Calculated properties

Task: estimate the hybrid DFT (HSE06) result for TiSi5C6 (P3m1).
Answer: calculated band gap 1.8 eV

Task: estimate the rev-vdW-DF2 result for Pb2HfSnO6 (P4mm) (-1% biaxial strain in the (001) plane).
Answer: calculated band gap 2.4 eV

Q: What does RPBE give for PbHf3Se8 (Cmmm) (+1.5% uniaxial strain along [010], other dimensions held)?
A: The calculated band gap is 0.0 eV.

Task: estimate the DFT (PBE) result for Ti₂LaKO₆ (Pmm2, #25).
Answer: calculated band gap 2.1 eV